DFT results

Ca2W3O8 (Cm)
functional: r²SCAN+U
four-phonon scattering fraction for heat-carrying modes at 300 K from the Boltzmann transport equation with r2SCAN+U: 2.6 %

In2V2O7 (C2/m)
functional: Meep, on r²SCAN+U with the gap of HSE06
WGP extinction ratio at 365 nm: 10.7 dB
wire-grid transmission for the passed polarisation at 365 nm: 63 %

CdSnAsP (I2_12_12_1)
functional: Boltzmann equation in r²SCAN
coherence fraction κ_C/(κ_P + κ_C) at 300 K from r2SCAN BTE calculations: 0.51 %
κ_ph anisotropy ratio (max/min, 300 K, r2SCAN-BTE): 1.05
lattice thermal conductivity along the least conductive direction at 300 K (BTE, r2SCAN): 11.10 W/(m·K)
mean phonon Γ/ω at 300 K (r2SCAN BTE): 1.05 %
average κ_L (r2SCAN, 300 K): 11.31 W/(m·K)

Sc3As2S (C2/m)
functional: r²SCAN+rVV10
bulk elastic modulus: 98 GPa

cadmium thiogallate (CdGa2S4)
functional: DD-r²SCANH with spin-orbit coupling
calculated E_g: 3.85 eV
experimental value: band gap = 3.44 eV (single crystal, photoelectric measurements)

K2DyCl5 (Pnma)
functional: r²SCAN+rVV10
ρ: 3.36 g cm⁻³
formation energy ΔE_cp relative to the most competing phases: -31 meV/atom

Ho3GeSe2 (Immm)
functional: DFT-r2SCAN
V/N: 23.9 Å^3/atom

Mg3SeS2 (Cc)
functional: DFT-HSE06
calculated E_g: 4.12 eV

Sr4Rh3C5 (C2/m)
functional: DFT-r2SCAN
ρ: 5.23 g cm⁻³
formation energy ΔE_cp relative to the most competing phases: -31 meV/atom
E_coh per atom: 5.38 eV atom⁻¹
DOS at the Fermi level: 0.26 per eV per atom

Ti2Si2O7 (C2/m), NM calculation
functional: r²SCANh
calculated direct band gap: 1.51 eV
ρ: 3.67 g cm⁻³

Sc6IrO12 (R-3)
functional: DFT-HSE06
calculated direct band gap: 2.13 eV

In3GaO6 (R-3)
functional: DFT-HSE06
formation energy: -1.69 eV atom⁻¹

LiVAs (P4/nmm)
functional: DFT-PBEsol
V/N: 15.1 Å^3/atom

HfTaC2 (R-3m)
functional: isotropic Eliashberg theory in r²SCAN
isotropic Eliashberg T_c (r2SCAN): 3.6 K

Zn2TeS (P-4m2)
functional: DD-r²SCANH with spin-orbit coupling
offset of the lowest direct gap above the band gap computed with DD-r²SCANH: 0.00 eV

GaAl4Sb5 (Imm2)
functional: DFT-r2SCAN
shear modulus G: 33 GPa
Young's modulus of elasticity: 83 GPa

MgInGaO4 (R3m)
functional: DFT-r2SCAN
bulk elastic modulus: 169 GPa

Cu2CdSiS4 (Pmn21)
functional: ensemble Monte Carlo (on r²SCAN's valleys corrected by HSE06)
transient electron drift velocity averaged over the initial 50 nm at 100 kV/cm: 2.25 10⁷ cm/s
electron drift velocity at 100 kV/cm: 1.29 10⁷ cm/s

Na2ZnGeO4 (Pc)
functional: DFT-HSE06
magnetization M: 0.00 μB per atom

SrZn2O3 (Immm)
functional: DFT-HSE06
HSE06 minimum same-k energy spacing from the lowest conduction band to the next near the conduction band minimum (up to 5 eV): 2.97 eV

TlWSbO6 (Ima2)
functional: r²SCAN+rVV10
shear modulus G: 73 GPa
Young's modulus of elasticity: 179 GPa

Fe6CoAl (R-3m)
functional: DFT-r2SCAN
shear modulus G: 92 GPa
Young's modulus of elasticity: 234 GPa

Mg5ZnO6 (C2/m)
functional: DD-RSH-CAM with spin-orbit coupling
offset of the lowest direct gap above the band gap calculated with DD-RSH-CAM: 0.24 eV

CdGa4As4Se (R3m)
functional: DFT-HSE06
V/N: 24.0 Å^3/atom

LiY2Ti2O5S2 (Immm)
functional: DFT-r2SCAN
formation energy: -3.02 eV atom⁻¹

HoBiO3 (R3c), (10-10) surface plane
functional: DFT-r2SCAN
surface energy γ: 0.98 J m-2

SrZrTeO6 (P312)
functional: DFT-r2SCAN
calculated direct band gap: 3.51 eV

Pt2Al (Pmma)
functional: DFT-r2SCAN
bulk elastic modulus: 228 GPa

Er2GaTe (Cmcm)
functional: DFT-r2SCAN
remark: 4f moments left out
magnetization M: 0.00 μB per atom

B2 CoGa
functional: r²SCAN, from the Fermi surface
average plasma frequency: 4.61 eV

Y5AlTe4 (I4/m)
functional: r²SCAN+rVV10
calculated E_g: 0.00 eV

Nb3Te2 (I4/mmm)
functional: DFT-r2SCAN
lowest principal value of ρ_e-ph at 300 K from the r2SCAN functional: 24.40 μΩ-cm
ratio of the largest to the smallest principal resistivity calculated with r2SCAN: 15.70
phonon-limited resistivity at 77 K from the Ziman formula (r2SCAN): 5.85 μΩ-cm
phonon-limited temperature coefficient of resistivity α (r2SCAN, 300 K): 0.358 % per K
r2SCAN Drude scattering time τ at 300 K: 8.2 fs
ħω_p (r²SCAN): 4.10 eV